formula  space group  case  theory  shortest distance from O to the nearest O [Å]  shortest distance from O to the nearest N [Å]  shortest distance from O to the nearest W [Å]  shortest distance from N to the nearest N [Å]  shortest distance from N to the nearest W [Å]  shortest distance from W to the nearest W [Å]
W2N  I41/amd  randomly placed O atoms on N sites, 12.0 per 100 lattice sites, or 36% of the N sites  GGA-PBEsol  2.38  2.52  2.00  2.72  2.02  2.60